DFT results

compound  system  functional  avg. d(Ga–N_amine) [Å]  number of hydrogen bonds accepted from the solute by outer-shell water molecules  count of accepted hydrogen bonds from outer-sphere water
aqueous [Ga(C2H8N2)3]³⁺  octahedral, singlet, ligand bound by 6 amine N; ligand, in any protonation state: ethylenediamine  B3LYP-D4/C-PCM with 12 explicit outer waters  2.103  8  0.00